Simulation summary

formula & case & theory & remark & oxygen-17 quadrupolar coupling C_Q [MHz] & electric-field-gradient (EFG) asymmetry η \\
\hline
amorphous InGaZnO4 (cooled at 3 K/ps) & O atom (bonded to 1 In, 1 Ga and 1 Zn; 3.69 Å from the defect) at interstitial H (charge -1; as a hydroxyl; nearest metals Ga at 2.5 Å, Zn at 2.5 Å, In at 2.6 Å, In at 2.6 Å and Zn at 3.3 Å) & r2SCAN & such values missed their lab check; a learned potential made the glass; it may ionize in a larger cell; metals trap two of the electrons, and in HSE06 such forms are almost never as stable as charge +1 & 4.23 & 0.29 \\